Simulation summary

DFT-HSE06 predicts that the Mg_Zr–Ta_Zr complex in monoclinic zirconium(IV) oxide in P21/c (charge 0, spin 1/2, about C1 symmetry, nucleus: O with 2 Zr at 2.02 Å and 1 Mg at 2.12 Å, 2.73 Å from the atom with the most spin) (remark: this charge is never the stable one) has a ¹⁷O principal hyperfine coupling constant (smallest in magnitude) of -0.02 MHz, an intermediate-magnitude principal value of the ¹⁷O hyperfine tensor of -0.17 MHz, a ¹⁷O HFC principal value A_ii (greatest in magnitude) of -17.4 MHz and a core-polarization contribution to the ¹⁷O isotropic hyperfine coupling constant of 4.64 MHz.
DFT-HSE06 gives Ir on Al's site in α-Al2O3 in R-3c (charge -2, spin 1, about C3 symmetry, nucleus: O with 4 Al at 1.80 to 2.08 Å, 4.25 Å from the atom with the most spin, mean of 3 alike) (remark: this charge is never the stable one) a ¹⁷O principal hyperfine coupling constant (smallest in magnitude) of -1.92 MHz, an intermediate-magnitude principal value of the ¹⁷O hyperfine tensor of -1.99 MHz, a ¹⁷O HFC principal value A_ii (greatest in magnitude) of -2.80 MHz and a core-polarization contribution to the ¹⁷O isotropic hyperfine coupling constant of 0.11 MHz.
DFT-HSE06 gives As on Ge's site next to F on O's site in rutile GeO2 in P42/mnm (charge +1, spin 1/2, about Cs symmetry, nucleus: O with 3 Ge at 1.87 to 1.91 Å, 4.33 Å from the atom with the most spin, mean of 2 alike) (remark: this charge is never the stable one) a ¹⁷O principal hyperfine coupling constant (smallest in magnitude) of -12.4 MHz, an intermediate-magnitude principal value of the ¹⁷O hyperfine tensor of -12.4 MHz, a ¹⁷O HFC principal value A_ii (greatest in magnitude) of -17.7 MHz and a core-polarization contribution to the ¹⁷O isotropic hyperfine coupling constant of 1.09 MHz.
DFT-HSE06 gives the Mg_Si–S_O complex in α-quartz silicon(IV) oxide in P3221 (charge +1, spin 1/2, about C1 symmetry, nucleus: O with 2 Si at 1.62 Å, 2.95 Å from the atom with the most spin) (remark: this charge is never the stable one) a ¹⁷O principal hyperfine coupling constant (smallest in magnitude) of -6.42 MHz, an intermediate-magnitude principal value of the ¹⁷O hyperfine tensor of -6.49 MHz, a ¹⁷O HFC principal value A_ii (greatest in magnitude) of -14.5 MHz and a core-polarization contribution to the ¹⁷O isotropic hyperfine coupling constant of 1.85 MHz.
DFT-HSE06 gives Ca on Hf's site in monoclinic HfO2 in P21/c (charge -1, spin 1/2, about C1 symmetry, nucleus: O with 3 Hf at 2.04 to 2.16 Å, 2.65 Å from the atom with the most spin) (remark: this charge is never the stable one) a ¹⁷O principal hyperfine coupling constant (smallest in magnitude) of -0.19 MHz, an intermediate-magnitude principal value of the ¹⁷O hyperfine tensor of -0.68 MHz, a ¹⁷O HFC principal value A_ii (greatest in magnitude) of -38.9 MHz and a core-polarization contribution to the ¹⁷O isotropic hyperfine coupling constant of 10.8 MHz.
DFT-HSE06 predicts that Au on Mg's site in MgO in Fm-3m (charge +1, spin 1, about Oh symmetry, nucleus: O with 5 Mg at 2.09 to 2.14 Å and 1 Au at 2.17 Å, 2.17 Å from the atom with the most spin, mean of 6 alike) has a ¹⁷O principal hyperfine coupling constant (smallest in magnitude) of -18.4 MHz, an intermediate-magnitude principal value of the ¹⁷O hyperfine tensor of -18.4 MHz, a ¹⁷O HFC principal value A_ii (greatest in magnitude) of -63.8 MHz and a core-polarization contribution to the ¹⁷O isotropic hyperfine coupling constant of 12.1 MHz.
DFT-HSE06 predicts that the N_O–V_O complex in cubic yttrium sesquioxide (charge +2, spin 1/2, about C1 symmetry, nucleus: O with 4 Y at 2.24 to 2.34 Å, 2.89 Å from the atom with the most spin) has a ¹⁷O principal hyperfine coupling constant (smallest in magnitude) of -0.85 MHz, an intermediate-magnitude principal value of the ¹⁷O hyperfine tensor of -0.91 MHz, a ¹⁷O HFC principal value A_ii (greatest in magnitude) of -17.2 MHz and a core-polarization contribution to the ¹⁷O isotropic hyperfine coupling constant of 4.44 MHz.